compound  space group  case  theory  remark  result
Ca2Pd3Bi  R-3m  -  DFT (PBEsol)  -  elastic stiffness c33 149.8 GPa; elastic stiffness c44 24.56 GPa; Poisson's ratio (Voigt–Reuss–Hill average) 0.331
SbNbSe4  C2/m, #12  -  r²SCAN+D3(BJ)  -  DOS near EF (about ±0.4 eV) 0.255 states/eV per atom
AcHO2(010) surface  P2_1/m, #11  12.2 Å slab  TPSS  -  calculated band gap 2.77 eV
Ta2Pt3S2Se8  C2/m, #12  -  rVV10  -  lowest Γ-point phonon frequency excluding acoustic modes (imaginary reported as negative) 35.37 1/cm
Ti4Rh3  R-3  neutral Ti-on-Rh antisite, 28-atom cell, Rh-rich  PET-MAD-S 1.6 (machine-learned potential)  -  E_f 2.36 eV
AgInTe2  Pna21  (010) surface, 9.1 Å film  hybrid DFT (HSE06)  -  avg. NN distance rNN 2.748 Å; film thickness (nucleus to nucleus) 7.754 Å; smallest interatomic separation 2.674 Å
BiInO3  R3c, #161  -  DFT (r2SCAN)  -  enthalpy of formation -1.57 eV/atom
La2Au(001) surface  Pnma, #62  18.8 Å slab  HSE03  -  DOS near EF (about ±0.2 eV) 0.892 states/eV per atom
Co5Pt3Ni6  P3m1  -  hybrid DFT (HSE06)  doubtful: it includes the strain energy of another functional's geometry  enthalpy of formation -0.08 eV/atom
CoV(110) surface  Pm-3m, #221  10.1 Å slab  MEAM (force field)  -  γ_surf 2.34 J/m2
Ta2IrAl3  P63/mmc  (10-10) surface, 4.4 Å film  DFT (r2SCAN)  -  avg. NN distance rNN 2.521 Å; film thickness (nucleus to nucleus) 3.031 Å; smallest interatomic separation 2.470 Å
TiPtCuAl(110) surface  F-43m, #216  4.3 Å slab  r²SCAN+SOC  -  electron work function 4.52 eV
Zn3Al(11-20) surface  R-3m, #166  8.4 Å slab  SevenNet-0 (machine-learned potential)  -  γ_surf 0.72 J/m2
MgHfPtPd  F-43m  -  DFT (PBEsol)  -  cell volume per atom 16.7 Å³ per atom
Sn2GeSi3N8  R3m, #160  Va_Si^× center, 28-atom supercell  hybrid DFT (HSE06)  -  M_tot per cell 4 Bohr magnetons; highest spin magnetic moment among all atomic sites 0.613 Bohr magnetons
Mg5Au6Ga  C2/m, #12  -  DFT (PBEsol)  doubtful  DOS near EF (about ±0.4 eV) 0.326 states/eV per atom
BiNbO4  P-1  Ce substituting for Nb (site 2 of 2), 1 in 4  hybrid DFT (HSE06)  doubtful: the cell isn't fully relaxed  substitutional energy 0.60 eV
In6As5Sb  P-4m2, #115  -  PET-OMat-S+D3(BJ) (machine-learned potential)  -  Hill shear modulus 23.29 GPa; VRH Young's modulus 60.65 GPa; elastic stiffness c11 87.52 GPa; elastic stiffness c12 24.77 GPa; elastic stiffness c13 41.34 GPa; elastic stiffness c33 69.52 GPa
BaSrZn2Sn2(11-20) surface  P-3m1, #164  6.9 Å slab  PET-OMAD-S (machine-learned potential)  -  γ_surf 0.78 J/m2
TiNbS4  P2/m, #10  -  r²SCAN+D3(BJ)  -  D_calc 3.903 g/cc; avg. NN distance rNN 2.431 Å; average bond length from Ti to its 6 closest atoms 2.427 Å; average bond length from Nb to its 6 closest atoms 2.460 Å
Mg2ZrO4  Fd-3m, #227  Mg_Zr^× center, 28-atom supercell  DFT (PBEsol)  -  M_tot per cell 2 Bohr magnetons; highest spin magnetic moment among all atomic sites 0.342 Bohr magnetons
CaZr4Zn5(110) surface  P4/mmm, #123  9.5 Å slab  DFT (r2SCAN)  -  avg. NN distance rNN 2.834 Å; film thickness (nucleus to nucleus) 8.167 Å; smallest interatomic separation 2.735 Å
Mg4PdAu2  R-3m, #166  -  DFT (r2SCAN)  -  lattice parameter along the a axis 4.526 Å; lattice parameter c 22.00 Å; D_calc 7.627 g/cc; avg. NN distance rNN 2.750 Å; smallest interatomic separation 2.741 Å
Ni2GaGeO6  R3, #146  Al_Ga center, 1/4 substitution  DFT (PBEsol)  -  substitutional energy -2.83 eV
CuAsSe2  Pnma, #62  -  r²SCAN+D3(BJ)  -  mh* (harmonic average over directions) 0.313 m_e
FeCoNi  P4/mmm, #123  -  MACE-MPA-0 (machine-learned potential)  without LO-TO splitting  maximum zone-center phonon frequency (no LO-TO splitting) 242 1/cm
Ti2Ag5  I4/mmm, #139  -  WC  doubtful: it includes the strain energy of another functional's geometry  enthalpy of formation -0.04 eV/atom
CoB2O4  C2/c, #15  Sb_Co center, 25% Sb doping  PBEsol+SOC  not the ground state  M_tot per cell 7.991 Bohr magnetons; highest spin magnetic moment among all atomic sites 2.448 Bohr magnetons; maximum absolute m_orb over all atomic sites 0.140 Bohr magnetons
CaIr4Si2  P4_2/mnm, #136  Va_Ir^× center, 28-atom simulation cell, with respect to the elemental phases  DFT (PBEsol)  -  E_f 1.89 eV
Y2VAsO8  I-4m2, #119  -  WC  -  ΔE_mix vs. I41/amd YVO4 and I41/amd YAsO4 -0.199 meV per atom
Pt2Sn  I4/mmm, #139  Ni_Pt center, 1/16 substitution  DFT (r2SCAN)  -  lattice parameter along the a axis 3.938 Å; lattice parameter c 7.386 Å; ⟨dNN⟩ (dopant site, 8-fold coordination) 2.689 Å; atomic volume change ΔΩ/Ω0 -0.966 %
SrPd3CuAg  P6_3/mmc, #194  -  MACE-MPA-0 (machine-learned potential)  -  enthalpy of formation -0.34 eV/atom